| formula | space group | method | result |
|---|---|---|---|
| InSe (indium monoselenide) | No. 12 | r2SCAN+rVV10 | mean Bader charge (In) 0.83 e; mean Bader charge (Se) -0.83 e |
| Na2KCs3I6 | No. 12 | r2SCAN+rVV10 | mean Bader charge (Cs) 0.80 e; mean Bader charge (K) 0.82 e; mean Bader charge (Na) 0.88 e; mean Bader charge (I) -0.83 e |
| BaGe7N10 | Pc | r2SCAN | mean Bader charge (Ba) 1.62 e; mean Bader charge (Ge) 2.15 e; mean Bader charge (N) -1.66 e |
| anatase titanium dioxide | No. 141 | r2SCAN | mean Bader charge (Ti) 2.37 e; mean Bader charge (O) -1.19 e |
| FeCsPO4 | No. 4 | r2SCAN+U | mean Bader charge (Cs) 0.90 e; mean Bader charge (Fe) 1.48 e; mean Bader charge (P) 3.87 e; mean Bader charge (O) -1.56 e |
| FeIr5 | P2/m | r2SCAN | mean Bader charge (Fe) 0.82 e; mean Bader charge (Ir) -0.16 e |
| Ir5Ga3 | Cmmm | r2SCAN | mean Bader charge (Ir) -0.53 e; mean Bader charge (Ga) 0.89 e |
| Ga2CrTa3C2 | No. 156 | r2SCAN | mean Bader charge (Ta) 1.31 e; mean Bader charge (Cr) 1.07 e; mean Bader charge (Ga) -0.61 e; mean Bader charge (C) -1.89 e |